DFT results

Nb2VRu5B2 (space group P4/mbm)
functional: DFT (r2SCAN)
CIE 1976 lightness: 82
redness (a*): -1
colour coordinate b*: -1
C*_ab: 2

MgCrON (space group P4/mmm)
functional: DFT (r2SCAN)
CIE 1976 lightness: 58
redness (a*): 0.00
colour coordinate b*: -7
C*_ab: 7